Computed values

amorphous In-Ga-Zn-O (In:Ga:Zn = 1:1:2), O atom (neighbours Zn at 1.94 Å (which has 4 O), Zn at 1.97 Å (4 O), Zn at 1.99 Å (4 O), In at 2.25 Å (6 O)), quenched structure 3, no defects, broadening of 1 eV, energy axis shifted so the ZnO peak matches experiment / r2SCAN with half a core hole (remark: not checked against measurements; a learned potential made the glass) / O K-edge XANES peak height (absolute cross section, peak 1 of 3): 0.96 Mb / absolute height of the 2nd of 3 peaks in the oxygen K-edge absorption spectrum: 1.26 Mb / O K-edge absorption cross section at the 3rd of 3 peaks: 0.52 Mb
P-doped silica glass (PSG, atomic P/Si = 1/8, Si32P4O74 supercell), reaction P-O + H2 → P-H + H-O of one molecule with one P-O bond, at one 1.55 Å bond between the attacked P (bonded to 4 O) and the leaving O (bonded to 1 P and 1 Si, bond angle 147°), selected for its low transition state / transition-state theory on r2SCAN+rVV10 (remark: not checked against measurements; the glass is a bond-switching model; the highest of 2 saddles; the H passes by way of another atom; a higher saddle may lie on the way; no tunnelling or back reaction) / pre-exponential factor including the ZPE term at 25 °C (log10 of the value in s⁻¹): 11.8 / base-10 logarithm of the unimolecular rate constant in s⁻¹ for reaction of the pre-reactive complex at 400 °C: -4.1 / base-10 logarithm of the per-bond reaction rate in s⁻¹ under equilibrium with the gas phase (p = 1 bar, T = 400 °C): -9.2 / pre-exponential factor including the ZPE term at 400 °C (log10 of the value in s⁻¹): 11.5 / base-10 logarithm of the unimolecular rate constant in s⁻¹ for reaction of the pre-reactive complex at 900 °C: 2.3 / base-10 logarithm of the per-bond reaction rate in s⁻¹ under equilibrium with the gas phase (p = 1 bar, T = 900 °C): -2.5
rutile TiO2 (P42/mnm), interstitial H, charge +1, Cs symmetry, local vibrational mode: the 2nd highest of 2, a bend or wag of H across its bond to O / r²SCAN (remark: the perfect host has unstable modes in r2SCAN) / wave number within the harmonic approximation: 1052 cm-1 / harmonic frequency ω with an O atom 0.98 Å away from the defect's H labeled as ¹⁸O instead of ¹⁶O: 1050 cm-1
IrSi (iridium monosilicide) (Pnma), Ir excess of 0.2 at.% / PBEsol + dilute-defect thermodynamics (remark: the same calculation in r2SCAN missed its lab check on diffusion in compounds; the perfect crystal would probably distort at 0 K; the crystal distorts easily, so it may depend on the cell; may not be converged with the cell's size) / Ea,eff(V_Si, ∥b, 300 °C), formation + migration: 2.31 eV / total effective activation energy Qb for diffusion parallel to the b axis by the Ir antisite/vacancy defect pair at 300 °C, sum of formation and migration terms: 1.48 eV / sum of effective formation and migration energies for Ir interstitial diffusion along b at 300 °C: 2.67 eV / sum of effective formation and migration energies for Si interstitial diffusion along b at 300 °C: 4.40 eV
TiBr* → Ti* + Br* on Al-terminated Al3Ti(110) / harmonic transition-state theory on r2SCAN+rVV10//rev-vdW-DF2 (remark: the same calculation in rev-vdW-DF2 missed its lab check on barriers; the program warned about an electronic state; the saddle has no imaginary mode on a rigid slab) / log10(k1/s⁻¹), forward step, T = 200 °C: -0.9 / log10(k1/s⁻¹), forward step, T = 300 °C: 1.4 / log10(k1/s⁻¹), forward step, T = 400 °C: 3.1
amorphous In-Ga-Zn-O (In:Ga:Zn = 4:1:1), O atom (bonded to 4 In; 2.75 Å from the defect) at an O vacancy holding two H (charge +2; as one H on metal and a hydroxyl; the missing O was bonded to 3 In and 1 Zn; nearest metals Zn at 1.9 Å, In at 2.1 Å, In at 2.2 Å, In at 2.4 Å and In at 3.6 Å) / r²SCAN (remark: such values missed their lab check; a learned potential made the glass) / C_Q(¹⁷O): 1.55 MHz / EFG asymmetry parameter η: 0.30
Mo3Si (trimolybdenum silicide) (Pm-3n), F at a vacancy trap on the Mo sublattice, F with 3 Mo and 3 Si neighbors / r²SCAN / lowest of the three local vibrational mode energies of F (host atoms fixed): 29 meV / second-lowest of the three local vibrational mode energies of F (host atoms fixed): 31 meV / energy of the highest of the three local vibrational modes of F in a frozen host lattice: 44 meV
gas-phase reaction Al(acac)Cl2 → Al(CH3C(O)CHC(CH2)O)Cl + HCl, acac: acetylacetonate / ωB97M(2)//PBE0-D3(BJ) (remark: not checked against measurements) / reaction enthalpy ΔrH at T = 298 K: 293.6 kJ mol⁻¹
Cu (Fm-3m), free-standing 5.06 nm thick (110) film, 40 atomic layers, 300 K, current along [1-10], by projection on atomic spheres / r²SCAN / proportion of the total ballistic conductance G_bal in atomic plane 7, counting from the top: 2.5 % / proportion of the total ballistic conductance G_bal in atomic plane 8, counting from the top: 2.5 % / proportion of the total ballistic conductance G_bal in atomic plane 9, counting from the top: 2.5 % / proportion of the total ballistic conductance G_bal in atomic plane 10, counting from the top: 2.5 % / proportion of the total ballistic conductance G_bal in atomic plane 11, counting from the top: 2.5 % / proportion of the total ballistic conductance G_bal in atomic plane 12, counting from the top: 2.5 %
reaction Rh(EtCp)(cod)* → Rh(EtCp)* + cod* on Rh(111), cod: 1,5-cyclooctadiene / RPBE//rev-vdW-DF2 (remark: DFT didn't follow the whole path; the reactant is unbound in this method, so this means little) / activation energy from the adsorbed reactant: 1.86 eV
Ru(0001) with 1 ML of H in fcc sites, N atom (in C10H31N5Ta, which has no bond to the surface; bonded to H, 2 C and Ta) of reacted Ta(NMe2)5 (turned into C10H31N5Ta (with H from the slab, with no bond to the surface)), θ = 0.99 nm⁻² / PBEsol ΔSCF on r2SCAN+rVV10 geometries (remark: not checked against measurements; other products may be lower; the hole is probably overscreened in this small cell; a charge-transfer final state, so the main line may lie higher) / N 1s CLS vs. the average over distinct N sites bonded to 2 C and Ta in gaseous pentakis(dimethylamido)tantalum(V), aligned to the vacuum level by adding the adsorbate-free slab's work function: 2.74 eV
ZnInGaO4 (indium gallium zinc oxide) (R3m), substitutional tungsten impurity at the indium site (WIn), single-mode RTA at T = 300 K, ordered approximant, net defect charge +3 e, 1×10²⁶ defects/m³, e-ph scattering omitted / r2SCAN + T-matrix and Boltzmann transport (remark: this method missed its lab check on dopants that give free carriers; the defect's scattering is probably a little low; the change in the bonds probably reaches beyond the atoms calculated; the real, disordered material conducts heat much less well) / frequency below which phonons contribute 50% of κL: 1.2 THz / Λph at 50% cumulative κph: 280 nm
Si–O bond cleavage in Si(OH)3-OSi(OH)3 (SiO2 cluster model) by HF with acetic acid in aqueous solution, microsolvated by 3 additional H2O, c(preassociated etchant) = 1 mol/L, associative path / LC-ωPBE-D3(BJ)/SMD//B3LYP-D4 (remark: this method missed its lab check) / ΔG of the reactant complex vs. separated reactants (25 °C): 7.1 kJ mol⁻¹ / G_rel of the 1st TS (forming Si–F bond, 25 °C, zero at separated reactants): 52.5 kJ mol⁻¹ / free-energy difference at 25 °C (first intermediate, an adduct, minus separated reactants): 27.7 kJ mol⁻¹ / free energy of the hydrogen-transfer transition state TS2 with respect to the isolated reactants at 25 °C: 36.6 kJ mol⁻¹ / ΔG of the second intermediate vs. separated reactants (adduct, 25 °C): 30.9 kJ mol⁻¹ / free energy at 25 °C of the third activated complex (cleavage of the Si-O bond) with the separated reactants taken as zero: 45.1 kJ mol⁻¹
amorphous Si3N4 with surface densities of 4.3 NH2 and 4.3 NH per nm², Mo(CO)6 adsorbed on a full inhibitor layer of methanesulfonic acid (bound by MeSO3H + NH2* → CH3SO3* + NH3; 3.4 per nm²), 1.16 nm² periodic slab model / transition-state theory on optB88-vdW//r2SCAN+rVV10 (remark: not checked against measurements; one patch of a glass that a learned potential made; the slab has a lower form; with estimated vibrations) / molecular desorption activation energy from the local Arrhenius slope at 250 °C: 0.68 eV / log10 of the rate coefficient for molecular desorption in s⁻¹ at 150 °C: 8.3 / log10 of the rate coefficient for molecular desorption in s⁻¹ at 250 °C: 9.9 / log10 of the rate coefficient for molecular desorption in s⁻¹ at 350 °C: 10.9
α-TeO2 (P41212), Si on Te's site / HSE06 / nearest-neighbor Si-O distance (charge state 0): 1.61 angstrom / off-centre displacement of the Si atom at charge 0: 0.53 angstrom / nearest-neighbor Si-O distance (charge state -2): 1.54 angstrom / off-centre displacement of the Si atom at charge -2: 0.51 angstrom
free-standing HfO2 slab (parent phase: non-polar orthorhombic Pbcn, orientation: (001), cation layers: 6), indexing cell 4.9 Å × 5.7 Å × 5.2 Å, H2O uptake of 1 per 28 Å² per side / HSE06 on r2SCAN+rVV10 geometries (remark: not checked against measurements; sensitive to the arrangement of H; the k-mesh can miss a band edge) / energy from the valence band maximum to the vacuum level (average of both surfaces): 7.26 eV / mean electron affinity of the two faces: 1.29 eV / theoretical Eg (counting any surface states): 5.97 eV
In2S3 (monolayer, structure type α-In2Se3), with -2% biaxial strain applied, after relaxing an initially polar structure, 4-fold metal sites below 6-fold metal sites / HSE06 on r2SCAN+rVV10 geometries (remark: not checked against measurements; another form is lower than the polar one) / theoretical Eg: 2.12 eV
gaseous TiCl2(OH)⁺, singlet, cation of: dichloro(hydroxo)titanium / ωB97X-D3(BJ) / zero-point energy: 0.432 eV / lowest vibrational frequency in the harmonic approximation: 106 cm-1 / highest harmonic frequency: 3816 cm-1
fluorinated α-Al2O3(0001), with 5.1 terminal F and 5.1 bridging F per nm², recoil ejection of AlF from the surface, kick along the outward normal to the group AlF as a whole, which has 2 Al-O and 1 Al-F bonds to the surface and whose Al lies 1.61 Å below the highest atom, 1.37 nm² cell at 0 K / PBEsol on r2SCAN geometries (remark: not checked against measurements) / neutral AlF removal energy at frozen geometry: 10.60 eV
NiCl2(10-14) with one added NiCl2 unit, added Ni atom (originally bonded to 4 Cl) carrying 1 PMe3, 1.44 nm² cell / r2SCAN+rVV10 (remark: another spin state is close in energy) / atomic charge of Ni from Bader analysis: 0.91 e / summed ligand Bader charge: 0.37 e / Δz(Ni), outward positive: 0.76 angstrom / shortest Ni–surface bond length: 2.21 angstrom / number of remaining Ni–surface bonds: 3
polar orthorhombic (Pca21) ZrO2 with Y on 6.25% of the cation sites and compensating vacancies on 1.56% of the O sites, stress-free, one quasi-random Zr30Y2O63 cell, single domain, axis 1 the long one and 3 along the polarization as counted from fluorite / r²SCAN (remark: not checked against measurements) / elastic constant C44: 80 GPa / elastic constant C55: 72 GPa / elastic constant C66: 106 GPa
MoOCl2 adsorbed on Si-terminated hexagonal MoSi2(10-11) / optB88-vdW//rev-vdW-DF2 (remark: the same calculation in rev-vdW-DF2 missed its lab check on binding energies) / harmonic free energy of adsorption at 10 Pa and 200 °C: -2.81 eV / harmonic free energy of adsorption at 10 Pa and 300 °C: -2.51 eV / harmonic free energy of adsorption at 10 Pa and 400 °C: -2.20 eV
water-induced Ge–Si bond scission in aqueous GeH(GeH3)(SiH3)-SiH3 (a molecular model of SiGe), direct pathway with no adduct intermediate, in pure water, 3 extra water molecules treated explicitly / PBE0-D3(BJ)/SMD//B3LYP-D4 (remark: this method missed its lab check; in ωB97M-V/SMD it lies below a neighboring minimum, so is no barrier from that side) / ΔG‡ of TS2 (2 H transfers) measured from the separated reactants at 25 °C: 184.4 kJ mol⁻¹
InN (indium nitride) (P6_3mc), B_In at the (0001) I1 stacking fault, charge state 0 / HSE06 on r2SCAN geometries (remark: not checked against measurements; a lower structure may be missing) / ΔE_seg (site adjacent to the fault plane, nearest position, negative = segregation favored): 0.109 eV / E_seg at the most stable site near the fault, negative for binding: -0.004 eV
CoSi (P213), stoichiometric crystal / PBEsol + transition-state theory with r2SCAN vibrations (remark: the same calculation in r2SCAN missed its lab check on diffusion in compounds; the vibrations' electronic state is unsure; a lower path may exist) / log10 D_Si (cm²/s) at 100 °C, net transport, not tracer: -40.2 / log10 D_Si (cm²/s) at 300 °C, net transport, not tracer: -26.4 / log10 D_Si (cm²/s) at 400 °C, net transport, not tracer: -22.6
LuNiSn4 (Cmmm), r2SCAN structure, axes a < c < b / PBEsol + Boltzmann transport with a constant relaxation time (remark: the same calculation in r2SCAN missed its lab check on Hall coefficients for a constant mean free path; a component's sign depends on the scattering that is assumed; so anisotropic that a polycrystal's value can lie far from the mean) / low-field Hall coefficient R0 for H ∥ a at T = 295 K: 7.63 ×10⁻¹⁰ m³/C / low-field ordinary Hall constant at 295 K for a field applied along the b direction (positive if hole-like): -0.350 ×10⁻¹⁰ m³/C / low-field ordinary Hall coefficient RH at 295 K for B ∥ c: 5.66 ×10⁻¹⁰ m³/C / orientation-averaged normal Hall coefficient at 295 K (low field, negative for n-type conduction): 4.31 ×10⁻¹⁰ m³/C
vacancy-compensated Ni-doped Pca2₁ HfO2, Ni on 3.12% of cation sites and vacancies on 1.56% of O sites, zero external stress, random alloy modelled by one Hf31NiO63 SQS / r²SCAN (remark: not checked against measurements) / a-axis lattice constant: 5.244 angstrom / unit-cell dimension along the b axis: 5.027 angstrom / c-axis lattice constant: 5.070 angstrom
α-cristobalite SiO2(101) with 4.9 Si-H per nm², MoCl5 adsorbed, 1.63 nm² cell / transition-state theory on HSE06-D3(BJ)//r2SCAN+rVV10 (remark: not checked against measurements) / log10 of the rate coefficient for molecular desorption in s⁻¹ at 150 °C: 10.5 / log10 of the rate coefficient for molecular desorption in s⁻¹ at 250 °C: 11.7 / log10 of the rate coefficient for molecular desorption in s⁻¹ at 350 °C: 12.5 / log10 of the rate coefficient for molecular desorption in s⁻¹ at 450 °C: 13.0
monolayer WSe2 with an adsorbed Re_6 cluster, most stable cluster geometry obtained, surface reaction not included / r2SCAN+rVV10 (remark: this method missed its lab check; rests on an intact structure that is metastable against reacting with the surface) / per-atom dissociation energy of the supported cluster into isolated adatoms: 3.73 eV / dissociation energy for loss of one atom as an isolated adatom: 5.65 eV / energy to split into supported clusters of 4 and 2 atoms: 6.95 eV / energy to split into supported clusters of 3 and 3 atoms: 7.46 eV
4H-SiC (P63mc), Mn on Si's site, 4H polytype, charge 0, spin 3/2, on the hexagonal site of Si, about C3v symmetry, nucleus: C with 4 Si at 1.87 to 1.89 Å, 4.76 Å from the atom with the most spin, mean of 3 alike / HSE06 (remark: may be spin-contaminated) / carbon-13 contact hyperfine coupling: 1.82 MHz / b(¹³C) (where A∥ = a + 2b): 0.31 MHz / atomic spin population (Voronoi partitioning): 0.005 electrons / s-orbital spin population in the atom's PAW sphere: 0.001 electrons / spin-up minus spin-down p occupation in the atom's PAW sphere: 0.002 electrons
bare TiN(100) surface, reaction MoF6 → MoF5* + F* at a full inhibitor layer of 3-hexyne (bound by hexyne → C6H9* + ½ H2; 2.8 per nm²), less one molecule per cell,, 1.78 nm² supercell, gas pressure 10 Pa / transition-state theory on r2SCAN+rVV10 (remark: not checked against measurements; an unconfirmed saddle; its electronic state is in doubt; with estimated vibrations) / Arrhenius activation energy for reaction from the adsorbed state (400 °C): 0.51 eV / log10 of the prefactor of the reaction from the adsorbed state in s⁻¹ at 400 °C: 13.2 / log10 of the first-order rate constant for reaction of the adsorbed species, in s⁻¹, at 400 °C: 9.4 / log10(k_rev/s⁻¹) at 400 °C: -5.1 / base-10 logarithm of the reactive sticking coefficient, 400 °C: 0.0
gaseous Fe(C2H4)(CO)4, name: tetracarbonyl(ethylene)iron / r2SCAN-D4//ωB97X-D3(BJ) (remark: not checked against measurements; the double hybrid and the other functionals disagree) / first vertical ionization energy: 8.49 eV / AIE: 7.86 eV / AEA (anion consists of loosely bound fragments): 1.33 eV